DFT results

According to HSE, WO3 [Pbcn] (-2% biaxial strain in the (001) plane) has a theoretical Eg^dir of 2.748 eV and a directional harmonic mean hole mass ⟨1/mh*⟩⁻¹ of 1.558 m_e. Experiment gives unstrained WO3 (P21/c) a smallest direct gap of 3.5 eV (direct optical gap, photoelectrochemical). At the N12 level, Cd4PbS3Se2 [C2/m] (remark: doubtful: it includes the strain energy of another functional's geometry) shows a ΔEf of -0.40 eV per atom. At the r²SCAN level, SnAuCu [I4/mmm] (+2% biaxial strain in the (001) plane) (remark: doubtful) shows a strain energy of 3.865 meV atom⁻¹. According to GGA-PBEsol, Co8W2TiTa [P3m1] (remark: without LO-TO splitting) has a highest optical phonon frequency at Γ of 404 1/cm. According to DFT-LDA, VHf2Se4Te2 [Cm] has a total magnetic moment per atom of 0.15 μB/atom. According to r²SCAN, VCo2GeSi2 [P4/mmm] has a total magnetic moment per atom of 0.11 μB/atom. According to GGA-PBEsol, CrYO3 [Pnma] (remark: not the ground state) has a volume per atom of 10.7 Å³/atom. According to GGA-PBEsol, MoHfN2 [P-6m2] (-2.25% biaxial strain in the (10-10) plane) has a volume per atom of 10.6 Å³/atom. At the r²SCAN level, Al4GaN2P3 [I-4m2] (+0.5% uniaxial strain along [001]) shows a theoretical Eg^dir of 0.204 eV. According to DFT-LDA, ordered AgCl0.5I0.25Br0.25 [Fmm2] has a theoretical energy gap of 1.14 eV. At the r2SCAN+D3(BJ) level, ordered GaTe0.125Se0.5S0.375 [P3m1] (at 4 GPa) shows a volume per atom of 21.9 Å³/atom. According to DD-r2SCANH, TiBi2SrO6 [R3] (remark: doubtful: the result may have an error that comes from the set-up or the analysis) has a median optical transition energy of 7.435 eV. At the r²SCAN level, ordered CdGa1.5Al0.5In [C2/m] shows a volume per atom of 20.9 Å³/atom. At the RPA@PBEsol level, Cr3Ge [Fm-3m] (remark: doubtful: it includes the strain energy of another functional's geometry) shows a ΔEf of 0.03 eV per atom. According to HSE06+D3, SiAsH6F [R3m] has a theoretical Eg^dir of 6.129 eV. At the GGA-PBEsol level, Co3Zr [Pm-3m] (remark: doubtful) shows a spin polarisation in the vicinity of the Fermi level of -64.86 %. According to r²SCAN, B4BiAsSb2 [Amm2] (-1.6% biaxial strain in the (001) plane) has a median optical transition energy of 4.916 eV, a strain energy of 6.587 meV atom⁻¹ and a direction-averaged in-plane stress σip (positive for tension) of -3.767 GPa. At the HSE level, Mn2LaSi2N [Cmmm] shows a total magnetic moment per atom of 0.00 μB/atom. According to GGA-PBEsol, W2Al2O7 [C2/m] (at 2.5 GPa) has a volume per atom of 10.7 Å³/atom. At the r²SCAN level, Sn3NiCo2La3 [P-62m] shows a C33 of 144.1 GPa, a C44 of 50.85 GPa, a Hill-averaged Poisson ratio of 0.295, a longitudinal wave speed cL in a polycrystal of 4.225 km/s, a speed of sound (shear waves, polycrystal) of 2.278 km/s and a Debye temperature from elastic wave velocities of 271.4 K. According to GGA-PBEsol, ordered Hg0.5Cd0.5S [R3m] (on the lattice of HgZnS2) (remark: doubtful: the gap is so narrow that the bands may be inverted) has a directional harmonic mean hole mass ⟨1/mh*⟩⁻¹ of 0.112 m_e. At the GGA-PBEsol level, Cu8W [I4/mmm] shows a volume per atom of 12.0 Å³/atom. At the revTPSS level, Hf4CN3 [Cmmm] (remark: doubtful: it includes the strain energy of another functional's geometry) shows a ΔEf of -1.73 eV per atom. At the r²SCAN level, Ba2CaCu2Tl2O8 [I4/mmm] (+2.4% uniaxial strain along [100]) shows a theoretical energy gap of 0.00 eV.